rhombohedral diantimony tritelluride in R-3m, no. 166, Si replacing Te (Si_Te), 3a site, CN = 6 (Sb), d_avg = 3.17 Å / DD-RSH-CAM / minimum Si–Sb interatomic distance in charge state -2: 2.83 angstrom / displacement of Si from the lattice site in charge state -2: 0.01 angstrom